Task: estimate the LDA result for tetragonal intermetallic Ti2Ni4CdGa in P4/mmm, tetragonal.
Answer: DOS within ~0.2 eV of EF 0.915 states/eV per atom

Task: estimate the LDA result for rhombohedral Ga2K2S3Se in R3m, rhombohedral (fixed Tl2Ga2S3Se cell).
Answer: DOS within ~0.2 eV of EF 0.856 states/eV per atom

Task: estimate the PBEsol result for In3Al2P5 in C2/m (-2.4% biaxial strain in the (001) plane).
Answer: DOS within ~0.2 eV of EF 0.387 states/eV per atom, energy relative to the unstrained structure 10.95 meV per atom and mean biaxial stress (tension positive) -4.135 GPa

Q: What does MS-PBEl give for monoclinic intermetallic TiTa2W5 in Pm, monoclinic?
A: The DOS within ~0.2 eV of EF is 0.811 states/eV per atom.

Task: estimate the HSE06 result for Li3Mg in Fm-3m.
Answer: DOS within ~0.2 eV of EF 0.451 states/eV per atom and avg. Fermi velocity vF 8.651 10⁵ m/s

Task: estimate the MGGAC result for cubic intermetallic Ta7Ni in Im-3m, cubic (+2.25% biaxial strain parallel to (110)).
Answer: DOS within ~0.2 eV of EF 1.002 states/eV per atom

Task: estimate the r2SCAN result for tetragonal intermetallic RhPt8 in I4/mmm, tetragonal (uniaxial strain ∥ [001]: +1.5%, transverse dimensions constant).
Answer: DOS within ~0.2 eV of EF 1.853 states/eV per atom, energy relative to the unstrained structure 3.698 meV per atom and uniaxial stress (tension positive) 4.898 GPa

Q: What does LDA give for tetragonal Sb2InSn in P4/mmm, tetragonal (under biaxial strain of -3% in the (001) plane, other dimensions fixed) (remark: doubtful: the k-mesh, or the interpolation on it, may be too coarse)?
A: The DOS within ~0.2 eV of EF is 0.492 states/eV per atom and the avg. Fermi velocity vF is 9.125 10⁵ m/s.